- Eu1 Ge1 Li2 S2 Se2 [C2, no. 5]: r²SCAN computed VBM–CBM gap 0.29 eV
- C$_{8}$H$_{4}$ClNO$_{2}$ [Pna2$_{1}$, no. 33]: r²SCAN+rVV10 computed lowest direct bandgap 1.83 eV
- YSc2Cu [Cmcm]: r²SCAN elastic tensor component C$_{11}$ 98.0 GPa, elastic tensor component C$_{12}$ 42.2 GPa, elastic tensor component C$_{13}$ 49.5 GPa, elastic tensor component C$_{22}$ 109 GPa, elastic tensor component C$_{23}$ 44.5 GPa, elastic tensor component C$_{33}$ 78.3 GPa
- Cs2 F5 Tl1 [C2/m, no. 12]: r²SCAN shifted to the HSE06 gap n at 589 nm along the indicatrix axis 51° from the crystallographic c axis 1.57, refractive index at 589 nm for light polarized along b 1.58, 589 nm refractive index along an indicatrix axis inclined at 21° to a 1.59
- Ba3 Eu2 Mo1 O9 [C2/m, no. 12]: HSE computed lowest direct bandgap 2.97 eV
- Am1 Mn1 Se3 [Cmcm, no. 63]: HSE computed VBM–CBM gap 0.00 eV
- Ag2SnGeBr6 [R3]: r²SCAN+rVV10 hole effective mass in the ab plane 0.99 mₑ, m*$_{h}$,∥c 0.73 mₑ
- K2 Ni1 O6 Rh2 [C2/m, no. 12]: r²SCAN+U 300 K effective density of valence-band states N$_{V}$ 2.3e+20 cm^-3, ΔE to next VB (same spin) 0.04 eV, energy distance to the opposite-spin VBM 0.35 eV
- Ni3Ir13 [Amm2]: r²SCAN total magnetic moment per atom 0.00 μ_B/atom
- La3Mg4Si4 [Immm]: r²SCAN unscreened free-carrier plasma energy ħω_p 2.41 eV, lowest unscreened intraband plasma energy over electric-field directions 2.33 eV, lowest volume plasmon energy E$_{p}$ 13.18 eV, absorptance averaged over the solar spectrum in the opaque limit 52 %, luminous transmittance T$_{lum}$ for a 10 nm thin film 26 %, hyperbolic spectral bandwidth Δ(ħω) 0.00 eV
- Cs1 Fe1 O6 Os1 [P312, no. 149]: HSE computed lowest direct bandgap 1.75 eV, computed band gap with SOC 1.65 eV
- Sr4PdPt [P4/mmm]: r²SCAN Pd NQCC (absolute value) 5.17 MHz, highest Pd NQR frequency 1.55 MHz